Calculated properties

orthorhombic ZrIrSi in Pnma (at the r2SCAN equilibrium geometry, lattice constants ordered b < a < c) was studied in DFT (PBEsol), where its ρ₀λ product along a (constant mean free path approximation) equals 25.2 ×10⁻¹⁶ Ω m², its ρ₀λ product along b (constant mean free path approximation) equals 17.4 ×10⁻¹⁶ Ω m², its ρλ along the c axis at constant λ equals 14.7 ×10⁻¹⁶ Ω m² and its ρλ product (constant mean free path, from the direction-averaged conductivity) equals 18.1 ×10⁻¹⁶ Ω m².
Within r2SCAN-D4/SMD//B3LYP-D4, the aqueous cleavage of the Si-Sb bond of SiH2(OH)-SbH2 (a cluster model of antimony-doped silicon) by HF2⁻ (3 additional explicit water molecules, 1 M etchant, associative mechanism) (remark: this method missed its lab check; the vibrations don't confirm a saddle) is found to have a G_rel of the 1st TS (forming Si–F bond, 25 °C, zero at separated reactants) of 46.3 kJ/mol.
A Hᵢ center in wurtzite indium nitride (+1 charge state, 1 × 10²⁰ defects per cm³, excluding scattering by free carriers, isotropic average) was studied in HSE06 (partly with r2SCAN force constants) + T-matrix and Boltzmann transport (remark: the same calculation in r2SCAN missed its lab check on dopants that give free carriers; the defect's scattering is probably a little low; from a small supercell, whose images affect the defect strongly; rough, as an atom is too loosely held to be harmonic), where its lattice thermal conductivity reduction at room temperature equals 48 % and its thermal resistivity increment ΔW (300 K) equals 7.0 m K/kW.
gaseous [Sr(NH2)2]2 was studied in PBE0-D3(BJ), where its d_min(Sr-N), central atom to ligand equals 2.347 angstrom, its longest strontium-nitrogen distance from centre to ligand equals 2.669 angstrom, its IAO atomic charge at the Sr centre equals 1.78 e, its q(Sr) of the central atom from Bader analysis equals 1.60 e and its internuclear distance between the central atoms equals 3.336 angstrom.
the reaction Ni(tmeda)Cl2* + SiH3* → Ni(tmeda)Cl* + SiH3Cl* on Si-terminated NiSi2(111) (tmeda: tetramethylethylenediamine) was studied in rev-vdW-DF2 (remark: this method puts whole depositions too far uphill), where its reaction energy with each species adsorbed separately equals -0.88 eV.
Pt(cyclo[CH2CH2CHCHCH2CHCHCH])(CH3)2 adsorbed on Si-terminated PtSi(011) (axes b < a < c) was studied in rev-vdW-DF2, where its Bader charge on the adsorbate (net) equals -0.60 e, its change in work function due to adsorption of one adsorbate per 1.58 nm² equals -1.16 eV and its highest-frequency harmonic mode of the adsorbate equals 3058 cm-1.
Within r2SCAN+rVV10, a free-standing (011) film of 8 cation layers cut from monoclinic (P21/c) HfO2 (at +3% biaxial strain, bare) (remark: not checked against measurements) is found to have an average metal–oxygen bond distance for surface O bonded to 2 cations of 1.97 angstrom, an avg. Bader charge of surface O (CN = 2) of -1.22 e, an average metal–oxygen bond distance for surface O bonded to 3 cations of 2.13 angstrom and an avg. Bader charge of surface O (CN = 3) of -1.33 e.
TiO₂ in the rutile structure with Sr on 1 of the Ti sites and H on 2 of the interstitial sites in 8 formula units (most stable ordering identified (Cm), optimized at zero stress, undistorted rutile axes labeled so that a ≤ b) was studied in r2SCAN+rVV10 (remark: not checked against measurements; the rutile cell is partly reconstructed; functionals disagree on how polar it is; undoped rutile TiO2 comes out much too soft; includes local shifts around the defects), where its avg. Ti polar shift ∥ a equals 0.002 angstrom, its average polar displacement of Ti along b equals 0.013 angstrom, its avg. Ti polar shift ∥ c equals 0.000 angstrom and its ionic polarization calculated from formal charges equals 3.3 μC/cm2.
Within optB88-vdW//rev-vdW-DF2, Ir(EtCp)(cod) adsorbed on Ir(111) precovered with 0.6 (EtCp) per nm² (1.61 nm² cell, cod: 1,5-cyclooctadiene) (remark: the same calculation in rev-vdW-DF2 missed its lab check on clean surfaces) is found to have an adsorbate binding energy (negative = attractive) of -1.49 eV.
the reaction Ru(tmm)(CO)3* → Ru(CH2C(CH)CH2)(CO)3* + H* on Ru(0001) precovered with 10.1 H per nm² (1.59 nm² cell, tmm: trimethylenemethane) was studied in RPBE//rev-vdW-DF2 (remark: the search may have missed a lower arrangement of the layer), where its saddle-point energy with respect to the gaseous reactant equals -0.11 eV and its coverage-induced shift of the transition-state energy from its clean-surface value, both relative to the gas phase equals 0.37 eV.
MoCl5 adsorbed on a full inhibitor layer of bis(dimethylamino)dimethylsilane (bound by SiMe2(NMe2)2 + H* → SiC4H12N* + C2H7N; 1.4 per nm²), less one molecule per cell, on Cu₂O(100) with bridging OH at an areal density of 5.6/nm², standing in for copper's native oxide (1.43 nm² surface unit cell, gas-phase pressure of 10 Pa) was studied in transition-state theory on rev-vdW-DF2//r2SCAN+rVV10 (remark: not checked against measurements; with estimated vibrations), where its log10 θ_mol,eq (fractional, non-reactive) at 400 °C equals 0.0.
the gas-phase reaction P(NMe2)3 → PH(NMe2)2 + MeN=CH2 was studied in transition-state theory on r2SCAN-D4//PBE0-D3(BJ) (remark: not checked against measurements), where its log10 of the high-pressure-limit rate constant in s⁻¹ at 200 °C equals -13.4, its log10 of the high-pressure-limit rate constant in s⁻¹ at 300 °C equals -8.6 and its log10 of the high-pressure-limit rate constant in s⁻¹ at 400 °C equals -5.3.
Within r2SCAN meta-GGA, a N_Si center in B20 cobalt monosilicide (remark: not checked against measurements) is found to have a P_min, lowest principal value of the elastic dipole tensor Pij (P > 0 for expansion) of 2.3 eV, a P2, elastic dipole tensor eigenvalue with P1 ≤ P2 ≤ P3 (positive for expansion) of 2.3 eV and a highest principal component of the elastic dipole tensor, P_max (positive for expansion of the host) of 4.7 eV.
the reaction Ta(O)H(g) + e⁻ → TaH⁻(g) + O(g) was studied in r2SCAN-D4//ωB97X-D3(BJ) (remark: not checked against measurements; a ground state's spin is unsure), where its thermochemical onset at 0 K equals 7.52 eV.
Within transition-state theory on optB88-vdW//r2SCAN+rVV10, bis(cyclopentadienyl)ruthenium adsorbed on a full inhibitor layer of butanethiol (bound by BuSH → C4H9S* + ½ H2; 5.6 per nm²), less one molecule per cell, on clean TiN(100) (1.78 nm² periodic slab model) (remark: not checked against measurements; the reference layer relaxed to a lower form; with estimated vibrations) is found to have an Arrhenius Ea for molecular desorption at 250 °C of 0.55 eV, a log10[k_des,mol (s⁻¹)] at 150 °C of 9.7, a log10[k_des,mol (s⁻¹)] at 250 °C of 11.0 and a log10[k_des,mol (s⁻¹)] at 350 °C of 11.8.
[MoO₃(C₆H₄NO₂)(H₂O)]⁻ dissolved in water (octahedral, singlet, ligand bound by 1 carboxyl O and 1 ring N; ligand, in any protonation state: picolinate) was studied in B3LYP-D4/C-PCM with 12 explicit outer waters, where its mean molybdenum–carboxyl oxygen bond length equals 2.167 angstrom, its average distance between Mo and the coordinating ring N of the ligand equals 2.328 angstrom, its average Mo–O distance to the oxo ligands equals 1.745 angstrom, its d_avg(Mo–OH₂) equals 2.335 angstrom, its number of solute–H···OH₂ hydrogen bonds to the outer waters equals 2 and its number of solute–outer water hydrogen bonds with the solute as acceptor equals 6.